Calculated properties

formula & system & theory & remark & log10 k$_{des}$ (s⁻¹) at 200 °C & log10 k$_{des}$ (s⁻¹) at 300 °C & log10 k$_{des}$ (s⁻¹) at 400 °C \\
\hline
NH3 adsorbed on Si-terminated CoSi2(111) & - & detailed balance with unit sticking on optB88-vdW//rev-vdW-DF2 & the same calculation in rev-vdW-DF2 missed its lab check on binding energies & 7.6 & 8.9 & 9.8 \\
TaF4 adsorbed on Si-terminated TaSi2(10-12) & - & detailed balance with unit sticking on optB88-vdW//rev-vdW-DF2 & the same calculation in rev-vdW-DF2 missed its lab check on binding energies & -7.0 & -2.8 & 0.1 \\
SiF3I adsorbed on Si-terminated PtSi(011) (axes b < a < c) & - & detailed balance with unit sticking on rev-vdW-DF2 & this method missed its lab check on binding energies & 13.2 & 13.6 & 13.9 \\
CH$_3$NH$_2$ on the (110) surface of molybdenum & - & detailed balance with unit sticking on optB88-vdW//rev-vdW-DF2 & the same calculation in rev-vdW-DF2 missed its lab check on binding energies & 3.3 & 5.5 & 7.1 \\
cyclo[C(CH$_2$)CHCHCHCH]* on Rh(111) & - & detailed balance with unit sticking on rev-vdW-DF2 & this method missed its lab check on binding energies & -20.3 & -13.5 & -8.8 \\
Ir(acac)(CO)2 adsorbed on Si-terminated IrSi(011) (axes b < a < c) & acac: acetylacetonate & detailed balance with unit sticking on rev-vdW-DF2 & this method missed its lab check on binding energies & -10.1 & -5.1 & -1.5 \\
single-atom F adsorbate on the mixed Al+Rh termination of RhAl(110) & - & detailed balance with unit sticking on r2SCAN+rVV10//rev-vdW-DF2 & the same calculation in rev-vdW-DF2 missed its lab check on binding energies & -34.2 & -25.8 & -19.9 \\
BH$_2$Cl on the (0001) surface of ruthenium & - & detailed balance with unit sticking on rev-vdW-DF2 & this method missed its lab check on binding energies & -10.7 & -5.8 & -2.4 \\